DFT results

harmonic transition-state theory on r2SCAN+rVV10//rev-vdW-DF2 run on reaction Ir(C2H4)2(acac)* + O* → Ir(C2H4)2* + CH3C(O)2CHC(CH3)O* on Ir(211), acac: acetylacetonate (remark: the same calculation in rev-vdW-DF2 missed its lab check on barriers; only an estimate, as no saddle converged) finished: log₁₀(k_1/s⁻¹), forward step, per site with θ = 1 for each adsorbed reactant, T = 200 °C = -8.4, log₁₀(k_1/s⁻¹), forward step, per site with θ = 1 for each adsorbed reactant, T = 300 °C = -4.6, log₁₀(k_1/s⁻¹), forward step, per site with θ = 1 for each adsorbed reactant, T = 400 °C = -1.8, log10 of the reverse reaction rate per site in s⁻¹ at unit coverages and 300 °C = -13.9
harmonic transition-state theory on RPBE//rev-vdW-DF2 run on Mo(acac)3* + O* → Mo(CH3C(O)CC(CH3)O)(acac)2* + OH* on Mo(110), acac: acetylacetonate (remark: the barrier may be too low, as DFT didn't follow the whole path) finished: log₁₀(k_1/s⁻¹), forward step, per site with θ = 1 for each adsorbed reactant, T = 200 °C = -5.5, log₁₀(k_1/s⁻¹), forward step, per site with θ = 1 for each adsorbed reactant, T = 300 °C = -2.4, log₁₀(k_1/s⁻¹), forward step, per site with θ = 1 for each adsorbed reactant, T = 400 °C = -0.1, log10 of the reverse reaction rate per site in s⁻¹ at unit coverages and 300 °C = 7.2
harmonic transition-state theory on RPBE//rev-vdW-DF2 run on SiHCl2(a) → SiHCl(a) + Cl(a) step on the C49-TiSi2(021) slab terminated by Si (bulk cell with a < c < b) finished: base-10 logarithm of the forward reaction rate constant in s⁻¹ at 200 °C = 4.5, base-10 logarithm of the forward reaction rate constant in s⁻¹ at 300 °C = 5.9, base-10 logarithm of the forward reaction rate constant in s⁻¹ at 400 °C = 6.8, log10 of the reverse reaction rate per site in s⁻¹ at unit coverages and 300 °C = 2.5
harmonic transition-state theory on RPBE//rev-vdW-DF2 run on the reaction Ni(iPr-dad)2* → Ni(iPr-dad)* + iPr-dad* on Al/Ni-terminated NiAl(110), iPr-dad: 1,4-diisopropyl-1,4-diazabutadiene (remark: DFT didn't follow the whole path; the reactant is unbound in this method, so this means little) finished: base-10 logarithm of the forward reaction rate constant in s⁻¹ at 200 °C = -0.6, base-10 logarithm of the forward reaction rate constant in s⁻¹ at 300 °C = 1.6, base-10 logarithm of the forward reaction rate constant in s⁻¹ at 400 °C = 3.2
harmonic transition-state theory on rev-vdW-DF2 run on reaction CH3NCH2* → CH3NCH* + H* on Si-terminated ZrSi2(021) (axes c < a < b) (remark: this method missed its lab check on barriers) finished: base-10 logarithm of the forward reaction rate constant in s⁻¹ at 200 °C = 7.1, base-10 logarithm of the forward reaction rate constant in s⁻¹ at 300 °C = 8.2, base-10 logarithm of the forward reaction rate constant in s⁻¹ at 400 °C = 9.0, log10 of the reverse reaction rate per site in s⁻¹ at unit coverages and 300 °C = 3.8, reactive sticking coefficient at 300 °C (log10) = 0.0
harmonic transition-state theory on r2SCAN+rVV10//rev-vdW-DF2 run on reaction Ru(C6H6)(tmm)* + O* → Ru(CH2C(CH)CH2)(C6H6)* + OH* on Ru(0001), tmm: trimethylenemethane (remark: the same calculation in rev-vdW-DF2 missed its lab check on barriers) finished: log₁₀(k_1/s⁻¹), forward step, per site with θ = 1 for each adsorbed reactant, T = 200 °C = -3.2, log₁₀(k_1/s⁻¹), forward step, per site with θ = 1 for each adsorbed reactant, T = 300 °C = -0.5, log₁₀(k_1/s⁻¹), forward step, per site with θ = 1 for each adsorbed reactant, T = 400 °C = 1.5, log10 of the reverse reaction rate per site in s⁻¹ at unit coverages and 300 °C = -17.2
harmonic transition-state theory on RPBE//rev-vdW-DF2 run on reaction Rh(MeCp)* → Rh* + (MeCp)* on Rh(111) (remark: DFT didn't follow the whole path) finished: base-10 logarithm of the forward reaction rate constant in s⁻¹ at 200 °C = -5.0, base-10 logarithm of the forward reaction rate constant in s⁻¹ at 300 °C = -2.1, base-10 logarithm of the forward reaction rate constant in s⁻¹ at 400 °C = 0.0, log10 of the reverse reaction rate per site in s⁻¹ at unit coverages and 300 °C = 5.9
harmonic transition-state theory on r2SCAN+rVV10//rev-vdW-DF2 run on splitting of chemisorbed CH3CHC into adsorbed CH2CHC and a hydrogen adatom on Al-terminated Al3Ti(110) (remark: the same calculation in rev-vdW-DF2 missed its lab check on barriers) finished: base-10 logarithm of the forward reaction rate constant in s⁻¹ at 200 °C = -0.4, base-10 logarithm of the forward reaction rate constant in s⁻¹ at 300 °C = 2.0, base-10 logarithm of the forward reaction rate constant in s⁻¹ at 400 °C = 3.7, log10 of the reverse reaction rate per site in s⁻¹ at unit coverages and 300 °C = 4.3